Simulation summary

Compound	Case	Method	Remark	Φ<sub>bare</sub> [eV]
bare (111)-oriented aluminum surface	ordered monolayer of the phosphonic acid C2H7O3P (R-PO(OH)2 → RPO3H* + ½ H2, R = ethyl), areal density 4.84 nm⁻², 1-molecule supercell	rev-vdW-DF2	not checked against measurements	4.29